freestanding HfO2 membrane with (001) faces and 6 cation layers, derived from the polar oIII polymorph (Pca2_1), polar axis c, 1×2 cell, with 2 × (OH⁻ added on the positive face and H⁺ added on the negative face), doped with 2 Al for Hf and 1 O vacancy per 52 Å² cell, dopants in the middle layers
functional: LDA on r2SCAN+rVV10 geometries
remark: not checked against measurements; the doped film is only metastable
Al solution energy referenced to α-Al2O3 and m-HfO2: 1.140 eV per Al